Calculated properties

formula & system & functional & result \\
\hline
unmodified tungsten (110) & ordered monolayer of the alcohol C12H26O (R-OH → RO* + ½ H2, R = dodecyl), molecules packed at 4.72 per nm², 1 to a cell & rev-vdW-DF2 & number of gauche defects in the tails 0 per cell; average number of bonds between adsorbate and surface, Nb 3 per molecule; average O–W bond length (molecule–surface) 2.22 Å \\
unmodified cobalt (0001) & ordered monolayer of the phosphonic acid C4H11O3P (R-PO(OH)2 → RPO3H* + ½ H2, R = butyl), molecules packed at 4.76 per nm², 1 to a cell & rev-vdW-DF2 & number of gauche defects in the tails 0 per cell; average number of bonds between adsorbate and surface, Nb 3 per molecule; average O–Co bond length (molecule–surface) 2.13 Å \\
bare Cu(111) & ordered monolayer of the phosphonic acid C8H19O3P (R-PO(OH)2 → RPO3* + H2, R = octyl), 4.55 molecules per nm², 1 per cell & rev-vdW-DF2 & number of gauche defects in the tails 0 per cell; average number of bonds between adsorbate and surface, Nb 6 per molecule; average O–Cu bond length (molecule–surface) 2.10 Å \\